Computed values

Task: estimate the HISS result for a Si dangling bond back-bonded to three Si atoms near the SiO2/Si(001) interface (0.7 Å into the Si from interface 2, total charge +1, reaction: Si-H + H in a bond of the channel → bare Si + H2) (remark: one path at one site in one model; an end point may not be fully relaxed; the same calculation in HSE06 missed its lab check).
Answer: energy of the transition state relative to the neutral dangling bond alone, H2 in the gas and a hole at the valence edge of Si 0.34 eV and energy of the final state relative to the neutral dangling bond alone, H2 in the gas and a hole at the valence edge of Si 0.01 eV

Task: estimate the a mean-field microkinetic model on rev-vdW-DF2 (worse than guessing on published processes) result for ABC-type thermal ALD of Rh on Rh(111) (A = [RhCl(CO)2]2, B = O3, C = H2) (doses: 10 Pa for 2 s then 100 Pa for 10 s then 100 Pa for 10 s, with 5 s purges) (remark: this model missed its lab check; the model has no sink for the precursor's carbon, so any that stays limits growth; by-products leave only because the model's crowding weakens their binding; self-limited growth).
Answer: net Rh growth per cycle (200 °C) 4.5 atoms/nm²

Task: estimate the r2SCAN+rVV10 result for the band of the umbrella of CH3 bonded to C (mixed with the wag of CH2 bonded to C and N; 4 modes per cell) at the reacting site before the step O-H* + O-Hf(NEtMe)3* → (O)2Hf(NEtMe)2* + HNEtMe (earlier: Hf(NEtMe)4 binds at O-H and loses NEtMe as HNEtMe) on amorphous SiO2 with 4.1 OH/nm² (slab model with a cell area of 1.5 nm²) (remark: one small patch, and a learned potential made the glass).
Answer: share of the named motion in the band 58 %

Q: What does ωB97M-V without VV10//ωB97X-D3(BJ) give for gaseous SiEt3Cl (name: chlorotriethylsilane)?
A: The dipole moment is 2.16 D.

Q: What does HSE06 on r2SCAN geometries give for an O atom (bonded to 1 In and 2 Ga; 3.35 Å from the defect) at an O vacancy (charge +2; the missing O was bonded to 3 Ga; nearest metals Ga at 2.5 Å, Ga at 2.7 Å, Ga at 3.3 Å, Zn at 3.3 Å and Zn at 3.4 Å) in amorphous In-Ga-Zn oxide (In:Ga:Zn = 1:2:1) (remark: such values missed their lab check; a learned potential made the glass; includes a lasting rearrangement of the glass)?
A: The quadrupole coupling C_Q of ¹⁷O is 4.80 MHz.

Task: estimate the r2SCAN + a Boltzmann size-effect model result for CrB-type NbB ((001) single crystal, transport along [100], fully diffuse surface scattering (p = 0)) (remark: not checked against measurements; its bulk resistivity comes from a calculation that missed its lab check).
Answer: square-wire resistivity at 295 K (5 nm wide) 61.0 μΩ cm, square-wire resistivity at 295 K (10 nm wide) 36.5 μΩ cm and square-wire resistivity at 295 K (20 nm wide) 24.2 μΩ cm

Q: What does r²SCAN give for an O atom (bonded to 3 In and 1 Zn; to 2 In and 1 Zn without the defect; 3.09 Å from the defect) at interstitial H (charge -1; as H on metal; nearest metals In at 1.8 Å, Ga at 2.8 Å, In at 3.1 Å, In at 3.1 Å and Zn at 3.2 Å) in amorphous InGaZnO4 of low density (4.75 g/cm³) (remark: not checked against measurements; a learned potential made the glass; usually not the lowest form at this charge; without the cell's charged background, about 0.2 eV higher per unit of positive charge; with the core hole its sign may differ)?
A: The initial-state O 1s binding-energy shift (relative to its element's mean in the defect-free film) is 0.30 eV and the initial-state O 1s binding-energy shift (relative to the same atom without the defect) is 0.20 eV.

Task: estimate the r²SCAN result for a Ga atom (bonded to 4 O at 1.83 to 1.89 Å) in amorphous In-Ga-O with In:Ga = 1:1 (no defects, quench #3) (remark: such values missed their lab check; a learned potential made the glass).
Answer: quadrupole coupling C_Q of ⁷¹Ga 18.7 MHz and field-gradient asymmetry η 0.40

Q: What does ωB97M-V//ωB97X-D3(BJ) give for the pre-reaction complex of the gas-phase oxidative addition Pt(CH3)2(CO) + Si2H6 → Pt(SiH3)2(CH3)2(CO) (singlet spin state) (remark: not checked against measurements)?
A: The enthalpy at 298 K relative to the separated reactants is -95.4 kJ/mol.

Q: What does r²SCAN give for zinc blende ZnO with Mg on 16.7% of the cation sites (stress-free, one quasi-random Zn40Mg8O48 cell) (remark: not checked against measurements)?
A: The energy relative to the wurtzite phase is 22.9 meV per formula unit.

Task: estimate the transition-state theory on r2SCAN+rVV10 (no better than guessing on published processes) result for the initial uptake of bis(ethylcyclopentadienyl)ruthenium after the inhibitor acetylacetone (enol) (100 Pa; a full layer wherever it stays) on unterminated Ru(0001) versus AlN(0001) bearing three NH2 and one NH3 per four top-layer Al atoms (one on each atom) (10 Pa precursor partial pressure) (remark: this method missed its lab check on sticking probabilities; first steps on ideal surfaces, not a film's selectivity; this approach missed its lab check on selectivity; uptake on AlN may be too low; uptake on Ru(0001) is rough).
Answer: log10 of the uptake rate on Ru(0001) over that on AlN (150 °C) 33.4, log10 of the uptake rate on Ru(0001) over that on AlN (250 °C) 26.8 and log10 of the uptake rate on Ru(0001) over that on AlN (350 °C) 22.3

Q: What does scalar-relativistic PBE0 give for an isolated pair of neutral Na and Ti atoms (lowest electronic state found, relative to the separate atoms) (remark: not checked against measurements)?
A: The interaction energy (0.9 Å apart) is 86.01 eV, the interaction energy (1 Å apart) is 58.84 eV, the interaction energy (1.1 Å apart) is 39.32 eV, the interaction energy (1.2 Å apart) is 26.10 eV, the interaction energy (1.3 Å apart) is 17.18 eV and the interaction energy (1.4 Å apart) is 11.35 eV.

Task: estimate the transition-state theory on r2SCAN+rVV10 result for RuO4 adsorbed on a full inhibitor layer of methanethiol (bound by MeSH → CH3S* + ½ H2; 6.3 per nm²) on bare ruthenium(0001) (1.57 nm² periodic slab model) (remark: not checked against measurements; the adsorbed precursor is ionized, so this holds only at about one per cell; with estimated vibrations).
Answer: Arrhenius activation energy of molecular desorption (250 °C) 1.59 eV, log10 of the prefactor of molecular desorption in s⁻¹ (250 °C) 15.4, log10 of the rate constant of molecular desorption in s⁻¹ (150 °C) -3.6, log10 of the rate constant of molecular desorption in s⁻¹ (250 °C) 0.1 and log10 of the rate constant of molecular desorption in s⁻¹ (350 °C) 2.5

Task: estimate the transition-state theory on optB88-vdW//r2SCAN+rVV10 result for the reaction OH* + BuSH → SBu* + H2O (BuSH = butanethiol) on wurtzite-structure (B4) CoO(0001) with 5.7 bridging OH per nm², standing in for the native oxide of cobalt (cell footprint 1.40 nm², gas pressure set to 10 Pa) (remark: r2SCAN+rVV10 missed its lab check on sticking probabilities; includes a rearrangement of the surface; this method nearly closes the oxide's gap).
Answer: Arrhenius activation energy of the reaction from the adsorbed state (250 °C) 0.14 eV and log10 of the rate constant of the reaction from the adsorbed state in s⁻¹ (250 °C) 11.2

Task: estimate the ωB97X-V result for the transition state of the gas-phase ligand metathesis of WCl6 with Zn(C2H5)2 yielding W(C2H5)Cl5 and Zn(C2H5)Cl (on the singlet surface).
Answer: Zn-Cl distance (forming bond) 2.52 Å and Zn-Cl Mayer bond order (forming bond) 0.28

Q: What does rev-vdW-DF2 on r2SCAN+rVV10 geometries give for the reaction La-O + NH3 → La-NH2 + H-O of one molecule with one La-O bond in amorphous LaAlO3 (at one 2.45 Å bond picked as typical, with the attacked La bonded to 6 O, and the leaving O to 1 Al and 3 La at angles of 99°, 112° and 121° to the bond) (remark: barely checked against measurements; a learned potential made the glass; other bonds change too; probably about 0.2 eV too low, to judge by coupled cluster on molecules; the search is unsure in glasses with a metal; the attacked bond doesn't fully break; a higher saddle may lie on the way)?
A: The transition-state energy (relative to the free gas and the empty glass) is 2.07 eV and the activation barrier (from the molecule's lowest state beside the bond) is 0.25 eV.

Q: What does ωB97M-V/SMD//B3LYP-D4 give for the third intermediate in the aqueous cleavage of the Si-O bond of Si(OSiH3)(OH)2-OSiH3 (a cluster model of SiO2) by water (3 further explicit waters, in pure water, associative path; at this point: adduct)?
A: The Si-O Wiberg bond order (bond to the leaving group) is 0.36, the intrinsic atomic orbital charge on the central Si is 1.88 e and the intrinsic atomic orbital charge on the leaving O is -0.84 e.

Q: What does rev-vdW-DF2//r2SCAN+rVV10 give for the reaction Al(NMe2)2* + F* + HNMe2(g) → Al(NMe2)3* + HF(g) at a top Al atom (originally bonded to 3 O and 3 F) on fluorinated α-Al2O3(0001) with 15.3 F/nm² (in-plane supercell area: 1.37 nm2) (remark: not checked against measurements; a state may be metastable; the last uptake includes an O atom's return to its site)?
A: The reaction energy of the ligand's uptake is 1.96 eV.

Q: What does r2SCAN+rVV10//rev-vdW-DF2 give for conversion of the ring species cyclo[CCCH2CH2CCHCH2CH]* to cyclo[CCCH2CH2CCCH2CH]* with release of H* onto Ir(111) (remark: the same calculation in rev-vdW-DF2 missed its lab check)?
A: The activation barrier from the adsorbed reactant is 0.62 eV.

Q: What does r2SCAN+rVV10 give for a gain peak (mostly the Ge-H stretch of GeH bonded to Ge and two Si) in the infrared difference spectrum (after less before, reacting groups only, field normal to the surface, 20 cm-1 line width) of the step SbH3(g) → SbH2* + H* (at the two atoms of one dimer (bare Ge and bare Ge)) on Si(001)-2×1 with all other surface sites capped by H (slab model with a cell area of 2.4 nm²) (remark: the product may have lower forms)?
A: The harmonic wavenumber is 2061 cm-1.

Q: What does r2SCAN on HSE06 geometries give for a C-for-N substitution (C_N) in h-BN (at the measured lattice, charge 0, spin 1/2, about D3h symmetry, nucleus: N with 3 B at 1.44 to 1.45 Å, 2.54 Å from the atom with the most spin, mean of 6 alike)?
A: The quadrupole coupling eQVzz/h of ¹⁴N is -0.48 MHz and the net spin on the atom (in its Voronoi cell) is 0.026 electrons.

Q: What does PBEsol + Boltzmann transport give for tetragonal Mo5Si3 (space group I4/mcm) (remark: the same calculation in r2SCAN missed its lab check; the mean free path is too short for Boltzmann transport to be reliable)?
A: The phonon-limited resistivity at 295 K (along a) is 41.2 μΩ cm, the phonon-limited resistivity at 295 K (along c) is 48.9 μΩ cm and the phonon-limited resistivity at 295 K (averaged over directions) is 43.5 μΩ cm.

Task: estimate the ωB97X-D3(BJ) result for SiHCl3 + SiH3N(CH3)2 → SiCl3N(CH3)2 + SiH4 (gas-phase ligand exchange).
Answer: activation entropy at 298 K and 1 bar (from separated reactants, singlet path) -196.7 J/(mol K) and zero-point contribution to the activation enthalpy (from separated reactants, singlet path) 7.8 kJ/mol

Task: estimate the DD-r2SCAN + one-dimensional multiphonon theory with HSE06 coupling result for the F interstitial (F_i) in monoclinic HfO2 (total magnetization (μB): 1 for q = 0, 0 for q = -1, metastable minimum for q = 0) (remark: the host also self-traps holes; from an extrapolated curve; near or past the s-wave limit, so it only shows fast capture; such values missed their lab check badly, and real capture can be far faster).
Answer: direct multiphonon capture cross-section at 300 K (hole capture at charge -1) 1.8e-13 cm²

Q: What does r2SCAN+rVV10 give for one Y atom on free-standing graphene with a six-atom hole (one ring) (where it lands) (remark: this method missed its lab check)?
A: The distance from the sheet's mid-plane is 0.00 Å.

Q: What does harmonic transition-state theory on optB88-vdW//rev-vdW-DF2 give for the reaction CH3F* → CH3* + F* on Si-terminated tetragonal MoSi2(112) (remark: the same calculation in rev-vdW-DF2 missed its lab check on barriers; a structure isn't fully relaxed)?
A: The log10 of the forward rate constant in s⁻¹ (200 °C) is 7.7, the log10 of the forward rate constant in s⁻¹ (300 °C) is 8.5, the log10 of the forward rate constant in s⁻¹ (400 °C) is 9.0, the log10 of the backward rate constant in s⁻¹ (300 °C, per site at unit coverages) is -16.7 and the log10 of the reaction probability per collision from the gas (300 °C) is -3.5.

Task: estimate the PBEsol on HSE06 geometries result for a Si interstitial (Si_i) in beta-Si3N4 (space group P6_3/m, No. 176) (charge +3, spin 1/2, about Cs symmetry, nucleus: N with 3 Si at 1.76 to 1.80 Å, 2.29 Å from the atom with the most spin) (remark: the sign means little, as η is near 1).
Answer: quadrupole coupling eQVzz/h of ¹⁴N 0.58 MHz

Task: estimate the B2GP-PLYP-D3(BJ)//ωB97X-D3(BJ) result for the gas-phase dissociation RuOF4 → RuF4 + O (remark: not checked against measurements).
Answer: bond dissociation energy at 0 K 3.94 eV

Task: estimate the transition-state theory with Eckart tunneling on PW6B95-D3(BJ)//ωB97X-D3(BJ) result for the gas-phase reaction HN(CH3)2 + SiF(OSiH3)3 → HF + Si(OSiH3)3(N(CH3)2) (second reactant: a molecular model of a fluoride; surface modeled: silica) (remark: not checked against measurements).
Answer: log10 of the rate constant in cm³ molecule⁻¹ s⁻¹ (100 °C, high-pressure limit) -25.1, log10 of the rate constant in cm³ molecule⁻¹ s⁻¹ (200 °C, high-pressure limit) -23.2, log10 of the rate constant in cm³ molecule⁻¹ s⁻¹ (300 °C, high-pressure limit) -21.9 and log10 of the rate constant in cm³ molecule⁻¹ s⁻¹ (400 °C, high-pressure limit) -20.9

Task: estimate the RPBE + transition-state theory with a kT/h prefactor result for an O vacancy near the interface of amorphous La2O3 on amorphous SiO2 (0.5 Å into the amorphous La2O3 from interface 1, total charge 0, reaction: the O vacancy + H2 → 2 H on its cations) (remark: one path at one site in one model; not checked against measurements).
Answer: log10 of the zero-point-corrected reverse rate per second (at 125 °C) 2.4 and log10 of the zero-point-corrected reverse rate per second (at 400 °C) 6.9

Task: estimate the ωB97M-V without VV10//ωB97X-D3(BJ) result for gaseous InH(NEt2) (name: (diethylamido)hydridoindium) (remark: not checked against measurements).
Answer: mean static electronic polarizability 15.9 Å³

Task: estimate the PBE0-D3(BJ)/SMD//B3LYP-D4 result for the aqueous oxidation of the Si-C bond of Si(OH)3-CH2SiH3 (a cluster model of SiC or SiCO) by H2O2 (3 further explicit waters, etchant at 1 mol/L, multistep oxidation) (remark: this method missed its lab check).
Answer: Gibbs energy barrier at 25 °C (largest rise from the reactants or any minimum reached first) 150.7 kJ/mol and log10 of the Eyring rate per bond in s⁻¹ (25 °C, 1 mol/L of etchant) -13.6